First-principles data

We ran r2SCAN on Ti interface diffusion at the Ru(0001) ∥ TiN(111) CSL interface (N termination) (commensurate 16:13 interface supercell, rotated 13.9°, TiN strained 0.3%/0.3%) (remark: this method missed its lab check; an idealized interface) and found that its total activation energy for diffusion along [2-1-10] is 3.59 eV, its total activation energy for diffusion along [01-10] is 3.59 eV, its change in diffusion activation energy from bulk to boundary (direction of lowest activation energy) is -1.47 eV and its activation energy of the triple product sδD_gb minus that of bulk diffusion (easiest direction) is -3.64 eV.
We ran r2SCAN on iridium interstitial in amorphous SiOCN with 11% hydrogen (charge state q = +1, lowest-energy site per supercell, averaged over supercells) (remark: this method missed its lab check; the glass is a bond-switching model) and found that its separation of the iridium atom from its closest neighbor is 1.64 angstrom.